Calculated properties

[r2SCAN meta-GGA] HfGe2 [Fddd], on the lattice of TiGe2: resistivity ρ at 300 K = 10.0 μΩ·cm; vs expt.: unstrained HfGe2 (Cmcm): resistivity 58.7 μΩ cm
[DFT (PBEsol)] Cu3Ni [I4/mmm, #139]: resistivity ρ at 300 K = 2.3 μΩ·cm; vs expt.: Cu0.75Ni0.25 (alloy, Fm-3m): resistivity 30.6 μΩ cm (polycrystal, 293 K, annealed, nominal composition)
[DFT (PBEsol)] Hf3TiCN3 [P4/mmm], on the lattice of Hf3ZrCN3: resistivity ρ at 300 K = 21.3 μΩ·cm
[DFT (PBEsol)] NbTiCN [P-6m2, #187]: resistivity ρ at 300 K = 37.2 μΩ·cm
[r2SCAN meta-GGA] NbWCN [Amm2, #38]: resistivity ρ at 300 K = 16.4 μΩ·cm
[r2SCAN meta-GGA] Pd2CuIn [P4/mmm, #123]: resistivity ρ at 300 K = 7.8 μΩ·cm
[DFT (PBEsol)] ZrNi4Zn [F-43m]: resistivity ρ at 300 K = 34.5 μΩ·cm
[r2SCAN meta-GGA] Ru3Ir [Pmm2, #25], constrained to the Ru3Ni lattice: resistivity ρ at 300 K = 5.5 μΩ·cm
[r2SCAN meta-GGA] LaSc2InN [P4/mmm, #123]: resistivity ρ at 300 K = 41.2 μΩ·cm
[DFT (PBEsol)] LaMgPtGe2 [I-4m2], on the lattice of SrMgPtGe2: resistivity ρ at 300 K = 22.0 μΩ·cm
[r2SCAN meta-GGA] beta-SrSi2 [I41/amd]: resistivity ρ at 300 K = 31.8 μΩ·cm
[r2SCAN meta-GGA] HfAlSi [P-62m]: resistivity ρ at 300 K = 58.1 μΩ·cm
[DFT (PBEsol)] ZrVAl2 [P4/mmm, #123], constrained to the TiVAl2 lattice (remark: doubtful): resistivity ρ at 300 K = 19.2 μΩ·cm
[DFT (PBEsol)] HfMgB4 [P6/mmm, #191], SL with (m, n) = (1, 1) (remark: doubtful): resistivity ρ at 300 K = 7.1 μΩ·cm
[r2SCAN meta-GGA] IrAlCu6 [P4/mmm]: resistivity ρ at 300 K = 7.5 μΩ·cm
[DFT (PBEsol)] Ir2CuAl [P4/mmm, #123]: resistivity ρ at 300 K = 17.8 μΩ·cm